| Compound | Case | Theory | Crystal density [g/cm3] | Mean nearest-neighbour distance [angstrom] | d_min(Te–first shell) [angstrom] | Longest center-to-vertex distance in the Te coordination polyhedron [angstrom] | Mean lateral strain ε_lat [%] | experiment |
|---|---|---|---|---|---|---|---|---|
| zincblende cadmium telluride | +0.8% uniaxial strain along [110] | HSE06 | 5.623 | 2.843 | 2.843 | 2.847 | -0.261 | unstrained CdTe (cubic, F-43m): density 5.86 g/cm³ |